DFT results

## ordered NiGe0.5Si0.5 (P2_1, No. 4), (100) surface, film 4.6 angstroms in thickness
LDA results
average DOS within approximately ±0.2 eV of the Fermi level: 0.409 states/eV per atom

## intermetallic AuCuSnBi (P3m1, No. 156), (11-20) surface, film 6.5 angstroms in thickness
PBEsol results
average DOS within approximately ±0.2 eV of the Fermi level: 0.522 states/eV per atom

## copper silver gallium selenide CuAgGa2Se4 (I-4, No. 82)
LDA results
computed energy separation between the highest filled and lowest empty states: 0.174 eV

## hafnium tin oxide HfSnO4 (P2_1/m, No. 11), (010) surface, film 5.2 angstroms in thickness
PBE results
ionization potential: 6.14 eV

## ordered GaTe0.5Se0.25S0.25 (P3m1, No. 156), neutral antisite Ga on the Te sublattice (site 1 of 2), 32-atom cell, μi = μi(pure element)
PBE+D3(BJ) results
ΔEf: 2.08 eV

## ordered Zr0.5Ti0.5O2 (C2/m, No. 12), (100) surface, film 15.2 angstroms in thickness
PBEsol results
ionization potential: 6.03 eV

## InSb, (110) film, about 9 Å thick, with P for the outermost Sb
PBEsol results
conduction band minimum below the vacuum level: 4.46 eV

## WMoTe4 (Pm)
optB88-vdW results
remark: doubtful: it includes the strain energy of another functional's geometry
formation energy from the elements: -0.06 eV/atom

## ReAg2Cl6 (R-3), neutral Re vacancy, 36-atom cell
HSE06 results
remark: not the ground state; doubtful
computed largest energy gap near the Fermi level: 0.696 eV

## half-Heusler TiCoSb (F-43m), neutral Ti-on-Sb antisite, 24-atom cell, from the pure elements
PBEsol results
ΔEf: 2.82 eV

## wurtzite gallium(III) arsenide, (10-10) surface, film 3.5 angstroms in thickness
GLLB-SC results
computed energy band gap: 2.78 eV
lab value: bulk GaAs (sphalerite, F-43m): band gap 1.43 eV (at Γ)

## GeSe2 (germanium(IV) selenide) (P-3m1, No. 164), 2D sheet, 1L nanosheet
PBE+D3(BJ) results
cleavage energy: 0.39 J/m²